rev-vdW-DF2 run on the reaction Ir(MeCp)(cod)* + O* → Ir(MeCp)* + cyclo[CH(O)CH2CH2CHCHCH2CH2CH]* on Ir(111) precovered with 5.0 O per nm², 1.61 nm² cell, cod: 1,5-cyclooctadiene (remark: DFT didn't follow the whole path) finished: Ir-C distance in the transition state (breaking bond) = 2.13 Å, C-O distance in the transition state (forming bond) = 3.29 Å, magnitude of the transition state's imaginary frequency (rigid slab) = 147 cm-1, net Bader charge on the adsorbate in the transition state = -0.16 e, zero-point correction to the forward barrier = -0.10 eV